Within HSE06 with spin–orbit coupling, n-type carriers in Sr2Zn2As3 (space group No. 12) is found to have a Seebeck coefficient (1e+18 cm⁻³ doping, 900 K) of -148 μV/K, a Seebeck coefficient (1e+19 cm⁻³ doping, 900 K) of -357 μV/K, a Seebeck coefficient (1e+20 cm⁻³ doping, 900 K) of -193 μV/K and a Seebeck coefficient (1e+21 cm⁻³ doping, 900 K) of -44 μV/K. Within HSE06 with spin–orbit coupling, n-type carriers in ε-indium monoselenide is found to have a Seebeck coefficient (1e+18 cm⁻³ doping, 900 K) of -378 μV/K, a Seebeck coefficient (1e+19 cm⁻³ doping, 900 K) of -193 μV/K and a Seebeck coefficient (1e+20 cm⁻³ doping, 900 K) of -81 μV/K.